Simulation summary

Task: estimate the rev-vdW-DF2 on r2SCAN+rVV10 geometries result for one Ar atom in Si32P4O74 supercell representing PSG with Si/P = 8 (at the bottleneck of one simulation cell, within a ring of 8 Si, 2 P and 10 O, centered 2.11 Å from the nearest atom of the unperturbed glass, shortest contact Ar···O 2.81 Å) (remark: not checked against measurements; the glass is a bond-switching model).
Answer: barrier to permeation (highest point of the easiest path through the glass, relative to the free gas) 1.07 eV and barrier to diffusion (highest point of the easiest path through the glass, relative to the lowest site) 1.27 eV

Task: estimate the r2SCAN+rVV10 result for one Ne atom in OSG network (SiCOH) of composition Si30C10O55H30 with a third as many CH3 groups as silicon atoms (at the bottleneck of one simulation cell, centered 2.05 Å from the nearest atom of the unperturbed glass, shortest guest–host contact Ne···H 2.22 Å) (remark: not checked against measurements; the glass is a bond-switching model).
Answer: barrier to permeation (highest point of the easiest path through the glass, relative to the free gas) -0.02 eV, barrier to diffusion (highest point of the easiest path through the glass, relative to the lowest site) 0.12 eV and zero-point correction to the barrier to permeation 0.01 eV

Q: What does rev-vdW-DF2 on r2SCAN+rVV10 geometries give for one CO molecule in amorphous SiO2 (densified) (one supercell's bottleneck, ring window of 7 Si + 7 O atoms, centered 1.92 Å from the nearest atom of the guest-free host, minimum contact distance d(O–O) = 2.35 Å) (remark: not checked against measurements; the glass is a bond-switching model)?
A: The barrier to permeation (highest point of the easiest path through the glass, relative to the free gas) is 2.42 eV and the barrier to diffusion (highest point of the easiest path through the glass, relative to the lowest site) is 2.05 eV.

Q: What does rev-vdW-DF2 on r2SCAN+rVV10 geometries give for one CO molecule in OSG (SiCOH) with one methyl group per Si atom (modeled as Si22C22O33H66) (at the bottleneck of one simulation cell, centered 1.76 Å from the nearest atom of the unperturbed glass, shortest guest–host contact O···H 2.34 Å) (remark: not checked against measurements; the glass is a bond-switching model)?
A: The barrier to permeation (highest point of the easiest path through the glass, relative to the free gas) is 0.22 eV and the barrier to diffusion (highest point of the easiest path through the glass, relative to the lowest site) is 0.46 eV.

Q: What does r2SCAN+rVV10 give for one HF molecule in organosilica glass (SiCOH) with Si:CH3 = 3:2 (model composition Si27C18O45H54) (at the bottleneck of one simulation cell, centered 1.94 Å from the nearest atom of the unperturbed glass, shortest guest–host contact H···O 2.08 Å) (remark: not checked against measurements; the glass is a bond-switching model; one of the path's saddles is unconfirmed, so the barrier may be too low; a lower path may be missing)?
A: The barrier to permeation (highest point of the easiest path through the glass, relative to the free gas) is -0.21 eV, the barrier to diffusion (highest point of the easiest path through the glass, relative to the lowest site) is 0.36 eV and the zero-point correction to the barrier to permeation is 0.04 eV.

Task: estimate the rev-vdW-DF2 on r2SCAN+rVV10 geometries result for one Ne atom in amorphous SiBCN network in which 8% of the atoms are hydrogen (simulation cell Si28B24N54C8H10) (at the bottleneck of one simulation cell, in a ring of 6 Si, 3 B, 2 C and 7 N atoms, centered 1.53 Å from the nearest atom of the unperturbed glass, shortest contact Ne–H 1.89 Å) (remark: not checked against measurements; the glass is a bond-switching model).
Answer: barrier to permeation (highest point of the easiest path through the glass, relative to the free gas) 0.54 eV and barrier to diffusion (highest point of the easiest path through the glass, relative to the lowest site) 0.63 eV

Task: estimate the PBE0-D3(BJ) on r2SCAN+rVV10 geometries result for one triplet O2 molecule in fluorinated silicate glass (SiOF) containing 7 at.% F (Si36F8O68 cell) (one supercell's bottleneck, ring window of 11 Si + 11 O atoms, centered 2.22 Å from the nearest atom of the guest-free host, minimum contact distance d(O–O) = 2.60 Å) (remark: not checked against measurements; the glass is a bond-switching model; the search can miss sites where the gas takes an electron or reacts).
Answer: barrier to permeation (highest point of the easiest path through the glass, relative to the free gas) 0.48 eV and barrier to diffusion (highest point of the easiest path through the glass, relative to the lowest site) 0.69 eV

Q: What does PBE0-D3(BJ) on r2SCAN+rVV10 geometries give for one Xe atom in CH2-bridged OSG (SiCOH) with CH2 at 25% of the bridging sites (modeled as Si32C16O48H32) (bottleneck in one cell, ring of 11 Si + 3 C + 8 O, center 1.23 Å from the closest atom of the pristine glass, closest contact d(Xe–H) = 2.44 Å) (remark: not checked against measurements; the glass is a bond-switching model)?
A: The barrier to permeation (highest point of the easiest path through the glass, relative to the free gas) is 2.32 eV and the barrier to diffusion (highest point of the easiest path through the glass, relative to the lowest site) is 2.76 eV.

Task: estimate the PBE0-D3(BJ) on r2SCAN+rVV10 geometries result for one triplet O2 molecule in amorphous SiOCN network in which 11% of the atoms are hydrogen (simulation cell Si40O40N18C10H14) (at one cell's bottleneck, in a ring of 8 Si, 1 C, 2 N and 5 O atoms, centred 2.12 Å from the nearest atom of the undisturbed glass, closest contact O to H 2.27 Å) (remark: not checked against measurements; the glass is a bond-switching model; the search can miss sites where the gas takes an electron or reacts).
Answer: barrier to permeation (highest point of the easiest path through the glass, relative to the free gas) 0.22 eV and barrier to diffusion (highest point of the easiest path through the glass, relative to the lowest site) 0.45 eV

Task: estimate the rev-vdW-DF2 on r2SCAN+rVV10 geometries result for one CO molecule in Si28B6P4O75 glass (a borophosphosilicate with Si, B and P in the atomic proportions 14:3:2) (remark: not checked against measurements; the glass is a bond-switching model; in some cells what the saddle joins is unconfirmed, or the top is approximate, as no saddle converged).
Answer: barrier to permeation (highest point of the easiest path through the glass, relative to the free gas, median over 5 cells) 0.82 eV and barrier to diffusion (highest point of the easiest path through the glass, relative to the lowest site, median over 5 cells) 1.04 eV

Q: What does rev-vdW-DF2 on r2SCAN+rVV10 geometries give for one He atom in amorphous Si2N2O (at one cell's bottleneck, in a ring of 5 Si, 3 N and 2 O atoms, centred 1.58 Å from the nearest atom of the undisturbed glass, closest contact He to O 1.99 Å) (remark: not checked against measurements; a learned potential made the glass)?
A: The barrier to permeation (highest point of the easiest path through the glass, relative to the free gas) is 1.60 eV and the barrier to diffusion (highest point of the easiest path through the glass, relative to the lowest site) is 1.59 eV.

Task: estimate the PBE0-D3(BJ) on r2SCAN+rVV10 geometries result for one Xe atom in amorphous Si4O5N2 (at one cell's bottleneck, in a ring of 6 Si, 3 N and 3 O atoms, centred 1.94 Å from the nearest atom of the undisturbed glass, closest contact Xe to Si 2.79 Å) (remark: not checked against measurements; a learned potential made the glass).
Answer: barrier to permeation (highest point of the easiest path through the glass, relative to the free gas) 3.80 eV and barrier to diffusion (highest point of the easiest path through the glass, relative to the lowest site) 4.04 eV

Task: estimate the rev-vdW-DF2 on r2SCAN+rVV10 geometries result for one Ar atom in hydrogenated amorphous silicon carbide (SiC:H) with 42% H (modelled as Si40C44H60) (at one cell's bottleneck, in a ring of 12 Si and 12 C atoms, centred 1.4 Å from the nearest atom of the undisturbed glass, closest contact Ar to H 2.23 Å) (remark: not checked against measurements; the glass is a bond-switching model).
Answer: barrier to permeation (highest point of the easiest path through the glass, relative to the free gas) 2.43 eV and barrier to diffusion (highest point of the easiest path through the glass, relative to the lowest site) 2.00 eV

Q: What does PBE0-D3(BJ) on r2SCAN+rVV10 geometries give for one Ne atom in C96H54 model of a-C:H at 36 at% H (at the bottleneck of one simulation cell, centered 1.65 Å from the nearest atom of the unperturbed glass, shortest guest–host contact Ne···H 1.85 Å) (remark: not checked against measurements; the glass is a bond-switching model)?
A: The barrier to permeation (highest point of the easiest path through the glass, relative to the free gas) is 0.87 eV and the barrier to diffusion (highest point of the easiest path through the glass, relative to the lowest site) is 0.91 eV.

Q: What does rev-vdW-DF2 on r2SCAN+rVV10 geometries give for one He atom in a-SiCN:H (21 at.% H, Si46N32C26H28) (remark: not checked against measurements; the glass is a bond-switching model)?
A: The barrier to permeation (highest point of the easiest path through the glass, relative to the free gas, median over 5 cells) is 0.69 eV and the barrier to diffusion (highest point of the easiest path through the glass, relative to the lowest site, median over 5 cells) is 0.70 eV.